Calculated properties

1. non-polar Pbcn phase of HfO2 with 6.25% of the cations replaced by La and 6.25% by Ta, clamped to the polar phase's (001) plane at -2% biaxial strain, in its own lowest orientation, one quasi-random Hf28La2Ta2O64 cell: HSE06 on r2SCAN+rVV10 geometries (remark: not checked against measurements) HOMO energy relative to the polar Pca2_1 film, anion-aligned -0.33 eV, CBM relative to the polar Pca21 film's CBM, anion-aligned 0.15 eV
2. polar o-Hf0.5Zr0.5O2 with 3.12% of the cations replaced by Zn and 1.56% of the O sites left vacant as compensation, clamped to the polar phase's (111) plane at -2% biaxial strain, in its own lowest orientation, one quasi-random Zr16Hf15ZnO63 cell: HSE06 on r2SCAN+rVV10 geometries (remark: not checked against measurements) HOMO energy relative to the polar Pca2_1 film, anion-aligned 0.00 eV, CBM relative to the polar Pca21 film's CBM, anion-aligned 0.00 eV
3. Ba-doped monoclinic HfO2 (P21/c) with Ba on 6.25% of cation sites and charge-compensating vacancies on 3.12% of O sites, clamped to the polar phase's (111) plane at -2% biaxial strain, in its own lowest orientation, one quasi-random Hf30Ba2O62 cell: HSE06 on r2SCAN+rVV10 geometries (remark: not checked against measurements; the monoclinic phase is strongly distorted) HOMO energy relative to the polar Pca2_1 film, anion-aligned -0.11 eV, CBM relative to the polar Pca21 film's CBM, anion-aligned -0.08 eV
4. yttrium and tantalum co-doped tetragonal-phase Hf0.5Zr0.5O2 (P42/nmc), at 6.25% and 6.25% of cation sites, respectively, clamped to the polar phase's (001) plane at -2% biaxial strain, in its own lowest orientation, one quasi-random Hf14Zr14Y2Ta2O64 cell: HSE06 on r2SCAN+rVV10 geometries (remark: not checked against measurements) HOMO energy relative to the polar Pca2_1 film, anion-aligned -0.09 eV, CBM relative to the polar Pca21 film's CBM, anion-aligned 0.01 eV
5. polar o-Hf0.5Zr0.5O2 with 12.5% of the cations replaced by Gd and 3.12% of the O sites left vacant as compensation, clamped to the polar phase's (111) plane at -2% biaxial strain, in its own lowest orientation, one quasi-random Hf14Zr14Gd4O62 cell: HSE06 on r2SCAN+rVV10 geometries (remark: not checked against measurements; 4f levels left out) HOMO energy relative to the polar Pca2_1 film, anion-aligned 0.00 eV, CBM relative to the polar Pca21 film's CBM, anion-aligned 0.00 eV
6. Ga-doped antipolar orthorhombic Pbca Hf0.5Zr0.5O2 with 12.5% Ga on the cation sites and 3.12% charge-compensating O vacancies on the O sites, clamped to the polar phase's (111) plane at +2% biaxial strain, in its own lowest orientation, one quasi-random Hf14Zr14Ga4O62 cell: HSE06 on r2SCAN+rVV10 geometries (remark: not checked against measurements; the polar phase is strongly distorted) HOMO energy relative to the polar Pca2_1 film, anion-aligned 0.06 eV, CBM relative to the polar Pca21 film's CBM, anion-aligned 0.22 eV
7. tetragonal P42/nmc HfO2 with Y substituting 6.25% of the cation sites and charge-compensating vacancies on 1.56% of the O sites, clamped to the polar phase's (001) plane at -2% biaxial strain, in its own lowest orientation, one quasi-random Hf30Y2O63 cell: HSE06 on r2SCAN+rVV10 geometries (remark: not checked against measurements) HOMO energy relative to the polar Pca2_1 film, anion-aligned -0.05 eV, CBM relative to the polar Pca21 film's CBM, anion-aligned 1.03 eV
8. non-polar orthorhombic (Pbcn) HfO2 with Al on 6.25% of the cation sites and Nb on 6.25% of the cation sites, clamped to the polar phase's (001) plane at -2% biaxial strain, in its own lowest orientation, one quasi-random Hf28Al2Nb2O64 cell: HSE06 on r2SCAN+rVV10 geometries (remark: not checked against measurements) HOMO energy relative to the polar Pca2_1 film, anion-aligned -0.33 eV, CBM relative to the polar Pca21 film's CBM, anion-aligned 0.02 eV
9. polar o-Hf0.5Zr0.5O2 with 3.12% of the cations replaced by Sr and 1.56% of the O sites left vacant as compensation, clamped to the polar phase's (111) plane at -1% biaxial strain, in its own lowest orientation, one quasi-random Zr16Hf15SrO63 cell: HSE06 on r2SCAN+rVV10 geometries (remark: not checked against measurements) HOMO energy relative to the polar Pca2_1 film, anion-aligned 0.00 eV, CBM relative to the polar Pca21 film's CBM, anion-aligned 0.00 eV
10. Ce-substituted Pca2₁ ZrO2, 6.25% of cation sites, clamped to the polar phase's (001) plane at +3% biaxial strain, in its own lowest orientation, one quasi-random Zr30Ce2O64 cell: HSE06 on r2SCAN+rVV10 geometries (remark: not checked against measurements) HOMO energy relative to the polar Pca2_1 film, anion-aligned -0.01 eV, CBM relative to the polar Pca21 film's CBM, anion-aligned 0.06 eV
11. Ti-substituted Pca2₁ HfO2, 12.5% of cation sites, clamped to the polar phase's (111) plane at +2% biaxial strain, in its own lowest orientation, one quasi-random Hf28Ti4O64 cell: HSE06 on r2SCAN+rVV10 geometries (remark: not checked against measurements) HOMO energy relative to the polar Pca2_1 film, anion-aligned 0.00 eV, CBM relative to the polar Pca21 film's CBM, anion-aligned 0.00 eV
12. orthorhombic antipolar polymorph of ZrO2 with Pbca symmetry, clamped to the polar phase's (011) plane at +3% biaxial strain, in its own lowest orientation: HSE06 on r2SCAN+rVV10 geometries (remark: not checked against measurements) HOMO energy relative to the polar Pca2_1 film, anion-aligned -0.04 eV, CBM relative to the polar Pca21 film's CBM, anion-aligned -0.25 eV
13. orthorhombic antipolar Hf0.5Zr0.5O2 (space group No. 61, Pbca) containing uncompensated oxygen vacancies on 1.56% of the O sublattice, clamped to the polar phase's (001) plane at 0% biaxial strain, in its own lowest orientation, one quasi-random Hf16Zr16O63 cell: HSE06 on r2SCAN+rVV10 geometries (remark: not checked against measurements) HOMO energy relative to the polar Pca2_1 film, anion-aligned -0.03 eV, CBM relative to the polar Pca21 film's CBM, anion-aligned 0.00 eV
14. N-substituted m-phase HfO2 (P21/c) with an anion-site N fraction of 3.12% and a compensating O-vacancy fraction of 1.56%, clamped to the polar phase's (001) plane at -2% biaxial strain, in its own lowest orientation, Hf32O61N2 cell: HSE06 on r2SCAN+rVV10 geometries (remark: not checked against measurements) HOMO energy relative to the polar Pca2_1 film, anion-aligned 0.06 eV, CBM relative to the polar Pca21 film's CBM, anion-aligned 0.11 eV
15. Be-doped monoclinic Hf0.5Zr0.5O2 (P21/c) with Be on 3.12% of cation sites and charge-compensating vacancies on 1.56% of O sites, clamped to the polar phase's (111) plane at -2% biaxial strain, in its own lowest orientation, one quasi-random Zr16Hf15BeO63 cell: HSE06 on r2SCAN+rVV10 geometries (remark: not checked against measurements; the monoclinic phase is strongly distorted) HOMO energy relative to the polar Pca2_1 film, anion-aligned -0.05 eV, CBM relative to the polar Pca21 film's CBM, anion-aligned 0.10 eV